DFT results

[DFT (r2SCAN)] CoH6K2O8P2 (space group C2/m): a = 12.58 angstrom, unit-cell edge length b = 5.304 angstrom, c-axis lattice parameter = 7.320 angstrom